Simulation summary

Mg(SCN)2 in C2/m, monoclinic
functional: r2SCAN, of the electrons alone, at long wavelengths
refractive index n: 1.750
birefringence Δn: 0.422

AgInS2 in R-3m, rhombohedral
functional: r2SCAN, of the electrons alone
refractive index n: 3.075
birefringence Δn: 0.006
observed: AgInS2 (chalcopyrite, I-42d): refractive index 2.5

Li3PS4 in Cm, monoclinic
functional: r2SCAN, of the electrons alone, at long wavelengths
refractive index n: 1.993
birefringence Δn: 0.046

iridarsenite (IrAs2) in P21/c, monoclinic
functional: r2SCAN, of the electrons alone, at long wavelengths
refractive index n: 4.267
birefringence Δn: 0.241

Ca2Nb2O7 in Pna21, orthorhombic
functional: r2SCAN, of the electrons alone, at long wavelengths
refractive index n: 2.216
birefringence Δn: 0.017
observed: Ca2Nb2O7 (phase not stated): refractive index 2.17 (single crystal, greatest principal value)

SmVO4 in Ia-3d
functional: r2SCAN, of the electrons alone, at long wavelengths
refractive index n: 1.986
birefringence Δn: 0.000

Lu2(CN2)3 in R-3c, rhombohedral
functional: r2SCAN, of the electrons alone, at long wavelengths
refractive index n: 1.901
birefringence Δn: 0.552

BaRe2O8 in I-4m2
functional: r2SCAN, of the electrons alone, at long wavelengths
refractive index n: 1.567
birefringence Δn: 0.038

CaSnO3 in Imma, orthorhombic
functional: r2SCAN, of the electrons alone, at long wavelengths
refractive index n: 1.976
birefringence Δn: 0.018

NaSi2BO6 in P43
functional: r2SCAN, of the electrons alone, at long wavelengths
refractive index n: 1.557
birefringence Δn: 0.000

NaN3 in C2/m
functional: PBEsol, of the electrons alone, at long wavelengths
refractive index n: 1.539
birefringence Δn: 0.432
observed: NaN3 (R-3m): refractive index 1.38 (in the basal plane), size of the birefringence 0.36 (at 589 nm)

TiSiO4 in I-4, tetragonal
functional: r2SCAN, of the electrons alone, at long wavelengths
refractive index n: 1.578
birefringence Δn: 0.003

TiO2-II in Pbcn, orthorhombic
functional: r2SCAN, of the electrons alone, at long wavelengths
refractive index n: 2.587
birefringence Δn: 0.251
observed: TiO2 (phase not stated): refractive index 2.7 (at 632 nm, 298 K); TiO2 (rutile, P42/mnm): size of the birefringence 0.287 (at 589 nm)

SrMg2In2N4 in Cm, monoclinic
functional: r2SCAN, of the electrons alone, at long wavelengths
refractive index n: 2.534
birefringence Δn: 0.095

Cs2Pt in P63/mmc, hexagonal
functional: r2SCAN, of the electrons alone, at long wavelengths
refractive index n: 2.496
birefringence Δn: 0.120

low-temperature monoclinic BaBiO3 in P21/c, monoclinic
functional: r2SCAN, of the electrons alone, at long wavelengths
refractive index n: 2.898
birefringence Δn: 0.110